Q: What does RPBE give for a neutral Nb-on-Y antisite defect (site 2 of 2) in Y2TaNbO8 in #5 (supercell size: 24 atoms, reference: pure elements) (remark: doubtful: it includes the strain energy of another functional's geometry)?
A: The E_form is 5.35 eV.

Q: What does DFT-LDA give for a neutral O vacancy (site 2 of 6) in Hf3ZrO8 in #25 (supercell size: 24 atoms, reference: pure elements) (remark: doubtful: it includes the strain energy of another functional's geometry)?
A: The E_form is 7.23 eV.

Q: What does DFT-LDA give for a neutral Si-on-Sn antisite defect in Si3Ge2Sn in #156 (supercell size: 24 atoms, reference: pure elements) (remark: doubtful: it includes the strain energy of another functional's geometry)?
A: The E_form is -0.32 eV.

Task: estimate the SevenNet-l3i5 (machine-learned potential) result for a neutral S vacancy in Zr2N2S in P63/mmc (40-atom cell, from the pure elements).
Answer: E_form 3.32 eV